1. m-Hf0.5Zr0.5O2 (100) slab in vacuum (P21/c, 3 cation layers), Hf and Zr in alternate planes, bare: r2SCAN on r2SCAN+rVV10 geometries (remark: not checked against measurements; it may have no barrier to the lower form; only metastable) surface energy (mean of both faces) 2.19 J/m2, energy relative to the bulk monoclinic (P21/c) phase 1251.8 meV per cation, magnitude of the difference between its faces' vacuum levels 1.16 eV
2. m-HfO2 (001) slab in vacuum (P21/c, 6 cation layers), at +1.5% biaxial strain, bare: LDA on r2SCAN+rVV10 geometries (remark: not checked against measurements) surface energy (mean of both faces, relative to the equally strained crystal) 2.00 J/m2, energy relative to the bulk monoclinic (P21/c) phase without strain 604.9 meV per cation, energy of the equally strained crystal that it was cut from relative to the bulk monoclinic (P21/c) phase without strain 39.7 meV per cation, magnitude of the difference between its faces' vacuum levels 0.00 eV
3. free-standing (111) slab of nonpolar orthorhombic (Pbcn) ZrO2 with 5 cation layers, indexed on a 5.0 × 5.6 × 5.2 Å cell, bare: one-shot HSE06 on r2SCAN+rVV10 orbitals and geometries (remark: not checked against measurements; the Pbcn crystal isn't quite a minimum; it may have no barrier to the lower form; only metastable) surface energy (mean of both faces) 1.22 J/m2, energy relative to the bulk monoclinic (P21/c) phase 475.5 meV per cation